Simulation summary

With r2SCAN, we obtain for ScRhCuSn (space group F-43m) a K_0 of 140 GPa.